First-principles data

Crystal; Space group; System; Method; Remark; Result
ruthenium oxide Ru2O5; C2/c; Cl on the O site (site 3 of 3), sublattice concentration 1/20; r²SCAN; -; "unit-cell parameter a 12.34 Å; unit-cell edge length b 4.773 Å; lattice constant c 5.321 Å; average distance from the dopant site to its 3 nearest neighbors 2.279 Å; relative change in mean atomic volume 4.447 %"
Pd-Pt-Sn compound Pd2PtSn4; C2/m; -; PBEsol; -; "near-Fermi-level density of states (DOS, window half-width ≈ 0.4 eV) 0.355 states/eV per atom; ΔH_mix relative to Pt3Sn4 (R-3m) and Pd3Sn4 (R-3m) 0.026 meV per atom"
Pt2PdF9; P321; neutral F vacancy (next to 2 Pt), 36-atom cell, from the pure elements; HSE06; doubtful: it includes the strain energy of another functional's geometry; E_form 1.41 eV
BiInO3; R3c; (11-20) surface, 11.7 Å film; r2SCAN+D3(BJ); -; surface energy 1.27 J/m^2
CrNi6Sb; P4/mmm; Mn substituting for Ni (next to 2 Cr, 8 Ni and 2 Sb), 1 in 24; PBEsol; doubtful; "near-Fermi-level density of states (DOS, window half-width ≈ 0.4 eV) 1.017 states/eV per atom; electron spin polarization in an energy window around E_F 32.03 %; net spin magnetization integrated over the cell 6.854 μB; maximum site-projected spin moment 2.259 μB"
hafnium zirconium molybdenum sulfide HfZrMoS6; P312; -; LDA; -; bulk modulus K 56 GPa
Sc3In2Se6; -; (010) film, about 12 Å thick (on the ordered crystal's own axes), with Ga for the outermost In; HSE06; -; near-Fermi-level density of states (DOS, window half-width ≈ 0.2 eV) 0.185 states/eV per atom
Sc2Te3 (scandium sesquitelluride); R-3; (11-20) slab, 3.5 Å thin film; HSEsol; -; valence band maximum below the vacuum level 5.52 eV
Li4OsH6; R-3c; Co substituting for Os, 1 in 4; MS1; -; "net spin magnetization integrated over the cell 1 μB; maximum site-projected spin moment 0.702 μB"
ScGeTaO6; P42nm; Pb on the Sc site, sublattice concentration 1/4; HSE06; doubtful: the run may have ended in a false, metastable or unconverged electronic or spin state; calculated widest DOS gap near the Fermi level E_F 1.948 eV
Ni-In compound Ni3In; I4/mmm; -; OFR2; -; average band velocity magnitude at E_F 1.813 10⁵ m/s
zirconium sulfide Zr2S3; C2/m; (010) slab, 16.1 Å thin film; LDA; -; work function φ 4.39 eV
tin germanide SnGe3; Cmcm; -; r2SCAN+SOC; -; formation energy 0.04 eV atom⁻¹
Ca-Ag-Ga-Al compound Ca2Ag3Ga4Al; P-4m2; neutral missing Ag atom (5-fold site), 30-atom supercell, referenced to the pure elements; PET-MAD-S 1.6 (machine-learned potential); -; E_form 0.67 eV
barium calcium hafnium oxide BaCaHf2O6; Imm2; N on the O site (site 2 of 3), sublattice concentration 1/18; r²SCAN; -; energy of substitution 5.52 eV
Ca2SnO4 (dicalcium stannate); Pbam; (100) slab, 8.6 Å thin film; HSE06; -; electron affinity (EA) 3.60 eV
Pt2Si (diplatinum silicide); P31m; Ni on the Pt site (11-fold site), sublattice concentration 1/18; SevenNet-l3i5 (machine-learned potential); -; energy of substitution 0.17 eV
B2 cobalt monoaluminide; -; Si on the Al site, sublattice concentration 1/16; HSE06; -; near-Fermi-level density of states (DOS, window half-width ≈ 0.4 eV) 0.336 states/eV per atom
zirconium titanium platinum silicide ZrTiPt2Si2; R3m; (11-20) slab, 4.2 Å thin film; PBEsol; -; work function φ 3.80 eV
NaScP2S6; Fdd2; Hf substituting for Sc, 1 in 4; LDA; -; "net spin magnetization integrated over the cell 0.970 μB; maximum site-projected spin moment 0.403 μB"
ZnP2 (zinc diphosphide); Pna21; (010) slab, 7.6 Å thin film; r²SCAN; -; "mean distance to the closest neighbouring atom 2.235 Å; film thickness t from the outermost nuclear positions 6.656 Å; closest atom–atom distance 2.086 Å"
NbVB; I4/mmm; (001) surface, 6.5 Å film; r²SCAN; -; "mean distance to the closest neighbouring atom 2.364 Å; film thickness t from the outermost nuclear positions 4.401 Å; closest atom–atom distance 2.341 Å"
Ti-Mo compound TiMo3; -; (010) surface slab, ~9 Å thick ({110} of the parent cubic lattice), outermost Ti replaced by Ta; HSE06; -; near-Fermi-level density of states (DOS, window half-width ≈ 0.2 eV) 0.573 states/eV per atom
In2STe2; Cm; neutral S antisite on the Te site, 35-atom simulation cell; DD-r2SCANH; -; "calculated widest DOS gap near the Fermi level E_F 2.284 eV; calculated energy separation between the highest filled and lowest empty states 2.284 eV"
WMoSeTe3; P3m1; Fe on the Mo site (site 1 of 2), sublattice concentration 1/6; r²SCAN; -; "net spin magnetization integrated over the cell 1.962 μB; maximum site-projected spin moment 2.369 μB"
LaPt2B2C; I4/mmm; -; r2SCAN+SOC; -; near-Fermi-level density of states (DOS, window half-width ≈ 0.2 eV) 0.330 states/eV per atom
lithium silver bismuth chloride LiAg2BiCl6; R3; neutral missing Cl atom (site 1 of 2), 30-atom simulation cell; DSH; -; "calculated energy separation between the highest filled and lowest empty states 2.065 eV; net spin magnetization integrated over the cell 1 μB; maximum site-projected spin moment 0.401 μB"
Ca-Zn-Ga compound Ca3Zn2Ga9; C2/m; -; HSE06; -; near-Fermi-level density of states (DOS, window half-width ≈ 0.4 eV) 0.288 states/eV per atom
CoPtCu; I4mm; -; PET-OMat-S (machine-learned potential); -; V/N 13.0 Å³/atom
CaHf4S8; R-3m; neutral Hf vacancy (site 1 of 2), 26-atom cell, from the pure elements; r²SCAN; -; E_form 4.81 eV
Pt-Al compound Pt2Al3; P-3m1; Zn on the Al site (11-fold site), sublattice concentration 1/27; r²SCAN; -; near-Fermi-level density of states (DOS, window half-width ≈ 0.4 eV) 0.188 states/eV per atom
Rb2VSe5; C2; (001) surface, 14.8 Å film; HSE06; not the ground state; net spin moment 0.04 μB/atom